crystal	symmetry	system	theory	volume per atom [Å^3/atom]
GeHfNiSi	Pm	-2.4% biaxial strain in the (001) plane	PET-OMat-S (machine-learned potential)	15